Calculated properties

HSE03 run on triclinic ScAu4Zn (P-1) finished: electronic DOS in a window of about ±0.4 eV centered on the Fermi energy = 0.331 states/eV per atom
HSE06 hybrid DFT run on orthorhombic ZrNi2Si2 (Fmmm) finished: electronic DOS in a window of about ±0.4 eV centered on the Fermi energy = 0.385 states/eV per atom
AM05 run on monoclinic Pb4ZnCuO6 (C2/m), in the Ba4ZnCuO6 lattice (remark: doubtful: the run may have ended in a false, metastable or unconverged electronic or spin state) finished: electronic DOS in a window of about ±0.4 eV centered on the Fermi energy = 0.269 states/eV per atom, largest local magnetic moment (spin contribution) = 0.000 Bohr magnetons
DFT (PBEsol) run on TaFeCoSi (F-43m) finished: electronic DOS in a window of about ±0.4 eV centered on the Fermi energy = 0.402 states/eV per atom, spin polarisation near the Fermi level = 39.79 %, maximum zone-centre vibrational frequency of the computational cell = 320.9 cm^-1, largest local magnetic moment (spin contribution) = 1.085 Bohr magnetons
DFT-LDA run on hexagonal Hf2V3NbN6 (P-6m2), in the Hf2Ta3NbN6 lattice finished: electronic DOS in a window of about ±0.4 eV centered on the Fermi energy = 0.481 states/eV per atom
r2SCAN meta-GGA run on HfV2Pd2 (Cmcm) finished: electronic DOS in a window of about ±0.4 eV centered on the Fermi energy = 0.882 states/eV per atom, maximum zone-centre vibrational frequency of the computational cell = 273.4 cm^-1, E_mix (ref. V3Pd2 and Hf3Pd2, both I4/mmm) = 37.10 meV per atom
rVV10 run on orthorhombic CuC2P3 (Cmcm) finished: electronic DOS in a window of about ±0.4 eV centered on the Fermi energy = 0.311 states/eV per atom
DFT-LDA run on rock-salt ScS (Fm-3m) finished: electronic DOS in a window of about ±0.4 eV centered on the Fermi energy = 0.488 states/eV per atom
HSE06 hybrid DFT run on tetragonal PdPt7Si4 (I-42m) finished: electronic DOS in a window of about ±0.4 eV centered on the Fermi energy = 0.211 states/eV per atom
HSE06 hybrid DFT run on tetragonal Hf4TaW3Si4 (I-42m), (001) biaxial strain, ε = -2.25% (remark: doubtful) finished: electronic DOS in a window of about ±0.4 eV centered on the Fermi energy = 0.354 states/eV per atom
HSEsol+SOC run on monoclinic Hf2ZrTi3N6 (C2/m), under 12 GPa finished: electronic DOS in a window of about ±0.4 eV centered on the Fermi energy = 0.292 states/eV per atom
DFT (PBEsol) run on cubic PdC2 (Pa-3) finished: electronic DOS in a window of about ±0.4 eV centered on the Fermi energy = 0.322 states/eV per atom
r2SCAN meta-GGA run on monoclinic CaSc2In3 (P2/m) finished: electronic DOS in a window of about ±0.4 eV centered on the Fermi energy = 0.742 states/eV per atom, maximum zone-centre vibrational frequency of the computational cell = 227.8 cm^-1
DFT (PBEsol) run on Ba2SrCa7Zn2 (I4mm), on the lattice of Ba2SrCa7Mg2 finished: electronic DOS in a window of about ±0.4 eV centered on the Fermi energy = 1.191 states/eV per atom
r2SCAN meta-GGA run on tetragonal In5GaS8 (I-4) finished: electronic DOS in a window of about ±0.4 eV centered on the Fermi energy = 0.251 states/eV per atom
rVV10 run on monoclinic GaPV2O8 (C2/m), in the AlGaV2O8 lattice finished: electronic DOS in a window of about ±0.4 eV centered on the Fermi energy = 0.385 states/eV per atom, spin polarisation near the Fermi level = 89.32 %, largest local magnetic moment (spin contribution) = 0.874 Bohr magnetons
DFT (PBEsol) run on tetragonal CrNi4 (I4/m) finished: electronic DOS in a window of about ±0.4 eV centered on the Fermi energy = 1.344 states/eV per atom, maximum zone-centre vibrational frequency of the computational cell = 294.5 cm^-1
DFT (PBEsol) run on hexagonal Sn2PbTe3 (P6322) finished: electronic DOS in a window of about ±0.4 eV centered on the Fermi energy = 0.198 states/eV per atom, maximum zone-centre vibrational frequency of the computational cell = 123.9 cm^-1
r2SCAN+SOC run on tetragonal Y2IrAuC (P4/mmm) finished: electronic DOS in a window of about ±0.4 eV centered on the Fermi energy = 0.322 states/eV per atom
DFT (PBEsol) run on cubic CoMn (Pm-3m) finished: electronic DOS in a window of about ±0.4 eV centered on the Fermi energy = 0.884 states/eV per atom, spin polarisation near the Fermi level = 73.72 %, maximum zone-centre vibrational frequency of the computational cell = 320.4 cm^-1, largest local magnetic moment (spin contribution) = 2.712 Bohr magnetons
r2SCAN meta-GGA run on tetragonal VRh2Sn (I4/mmm) finished: electronic DOS in a window of about ±0.4 eV centered on the Fermi energy = 0.679 states/eV per atom, spin polarisation near the Fermi level = 57.11 %, largest local magnetic moment (spin contribution) = 1.768 Bohr magnetons
optB86b-vdW run on WReSe3Te (P3m1) finished: electronic DOS in a window of about ±0.4 eV centered on the Fermi energy = 0.489 states/eV per atom, spin polarisation near the Fermi level = 3.76 %, largest local magnetic moment (spin contribution) = 0.232 Bohr magnetons
r2SCAN+rVV10 run on trigonal Hf3MoSe5Te3 (P3m1) finished: electronic DOS in a window of about ±0.4 eV centered on the Fermi energy = 0.351 states/eV per atom
DFT-LDA run on tetragonal Mn2FePb (P4/mmm) (remark: doubtful: it relaxed to a cell whose proportions differ from the given one's by over 8%) finished: electronic DOS in a window of about ±0.4 eV centered on the Fermi energy = 1.084 states/eV per atom, spin polarisation near the Fermi level = 12.60 %, largest local magnetic moment (spin contribution) = 2.060 Bohr magnetons